First-principles data

| Crystal | Symmetry | Theory | Result |
|---|---|---|---|
| C₁₁H₁₁NO₄ | P2₁ | r2SCAN+rVV10 | E_above_hull 205 meV atom⁻¹; E_coh per atom 5.02 eV atom⁻¹; density 1.51 g/cm^3 |
| SrCu₂F₁₁ | I4/mcm | DFT-r2SCAN | m_e* 3.50 m_e |
| Ti₁₁Fe₄Zn₉ | Cmmm | DFT-r2SCAN | mean atomic volume 15 Å3/atom |
| Li₂AgCaF₈ | C2/m | DFT-r2SCAN | m_e* 5.80 m_e |